formula	symmetry	system	functional	remark	result
reaction Ti(N(CH3)2)N* → TiN* + N(CH3)2* on N/Ti-terminated TiN(100)	-	-	rev-vdW-DF2	this method missed its lab check	activation barrier relative to the adsorbed reactant 1.86 eV
a-InGaZnO (In:Ga:Zn = 3:1:2)	-	O atom (neighbours In at 2.14 Å (which has 6 O), In at 2.15 Å (5 O), In at 2.20 Å (5 O), In at 2.53 Å (5 O); 2.52 Å from the defect) at an O vacancy (charge +1; the missing O was bonded to 3 In; nearest metals In at 2.0 Å, In at 2.0 Å, In at 2.2 Å, Ga at 3.5 Å and Zn at 3.7 Å)	r2SCAN meta-GGA	a learned potential made the glass; this form is never the stable one in HSE06	l = 0 component of the spin population in the atom's PAW augmentation sphere 0.008 electrons; l = 1 projected spin population in the atom's PAW augmentation sphere 0.037 electrons
amorphous SiO2 with 4.1 Si-CH3 per nm²	-	surface Si atom (bonded to 4 O; 2.2 Å below the adsorbate-free surface's top heavy atom) beside reacted ClF3 (split into ClF (with no bond to the surface), CH3F (with CH3 from the slab, with no bond to the surface) and F (on Si)), coverage 0.69 per nm²	HSE06 ΔSCF on r²SCAN+rVV10 geometries	its lab check passed, but had no case like this; one small patch, and a learned potential made the glass; other products may be lower	Si 2p3/2 BE (vs. E_vac of the adsorbate-free surface, one-point calibration to experiment) 108.12 eV; EB(Si 2p3/2) − EB(substrate Si 2p3/2) 0.02 eV
Ti + Cs system (two neutral atoms in free space)	-	collision: head-on, energy: CM frame, electronic state: lowest found	scalar-relativistic MP2	not checked against measurements; less sure, as one determinant describes the pair poorly	distance of closest approach r0 at E = 1 eV 2.542 angstrom
IGZO (InGaZnO4)	No. 10	Zn_In defect, Ga and Zn ordered in rows, charge 0, spin 1/2, on the In site with 6 O at a mean 2.19 Å, about C2h symmetry, nucleus: Zn with 4 O at 1.97 to 2.00 Å, 2.0 Å from the atom with the most spin, mean of 4 alike	HSE06 hybrid DFT	-	quadrupole coupling constant of ⁶⁷Zn 6.18 MHz; nuclear quadrupole coupling asymmetry η 0.30; Voronoi spin population of the atom 0.006 electrons; local s-channel spin population (PAW-sphere projection) -0.002 electrons; d-projected spin magnetization within the atom's PAW sphere 0.009 electrons
gas-phase oxidative addition RhCp(CO) + H2 → RhH2Cp(CO)	-	-	ωB97X-D3(BJ)	-	q_Hirshfeld(Rh) in the first reactant 0.22 e; H–H distance of the second reactant's reacting bond 0.76 angstrom; second-reactant H–H Mayer bond order for the bond that reacts 1.00
gas-phase dissociative electron attachment e⁻ + ZrCl(OMe)3 → ZrCl(OMe)2⁻ + OCH3	-	-	B2GP-PLYP-D3(BJ)//ωB97X-D3(BJ)	not checked against measurements	thermodynamic energy threshold E_thr at 0 K 4.39 eV
a-In-Zn-O (In:Zn = 1:3) containing an H_i defect	-	H sitting 1.76 Å from the In it is bonded to, first O neighbour of H at 2.56 Å, defect in the -1 charge state	r2SCAN meta-GGA	a learned potential made the glass; this method's wavenumbers just missed their lab check	highest H vibrational frequency in the harmonic approximation 1644 cm-1; H Bader charge -0.39 e